Compound & System & Method & ¹⁴N isotropic hyperfine coupling constant [MHz] & ¹⁴N anisotropic hyperfine constant b (A∥ = a + 2b) [MHz] & ¹⁴N NQCC [MHz] & Voronoi atomic spin population ρ [electrons] \\
\hline
β-Si3N4 & Cr incorporated on the Si sublattice, charge 0, spin 1, about Cs symmetry, nucleus: N with 2 Si at 1.73 Å and 1 Cr at 1.79 Å, 1.79 Å from the atom with the most spin & PBEsol on HSE06 geometries & -4.22 & 0.53 & -0.85 & -0.014 \\